Simulation summary

clean ($\bar{1}$11)-oriented monoclinic ZrO$_{2}$ surface, surface O atom (bonded to 2 Zr, and to Si of the adsorbate; 0.2 Å above the adsorbate-free surface's top heavy atom) beside the adsorbed product of the step SiMe3(NMe2) → SiMe3* + NMe2*, θ = 0.75 nm⁻²; r²SCAN+rVV10 (remark: the product may have lower forms); shortest O–Zr bond length 2.19 Å; longest O–Zr bond length 2.23 Å; r(O_surf–Si_ads) 1.66 Å